Q: What does RPBE give for the (11-20) facet of WC-type niobium nitride (#187) (film thickness 4.4 Å)?
A: The WF is 3.6 eV.
Measurements on NbN (phase not stated) find a work function of 3.92 eV.